First-principles data

1. InGaZnO4 (R3m) with Tl on 25% of the Zn sites (3.1×10²¹ cm⁻³), crystal with Ga and Zn in separate layers, periodic array of neutral dopants, at the undoped r2SCAN lattice, no spin-orbit coupling: TASK on r²SCAN geometries (remark: not checked against measurements; its carriers are neither clearly free nor bound) mean energy of the minority-spin Tl s level in the conduction band (above the valence band edge) 3.39 eV, bottom of the minority-spin Tl s level in the conduction band (above the valence band edge) 2.52 eV, top of the minority-spin Tl s level in the conduction band (above the valence band edge) 3.69 eV, filling of the minority-spin Tl s level in the conduction band 18 %, share on Tl of the minority-spin Tl s level in the conduction band 38 %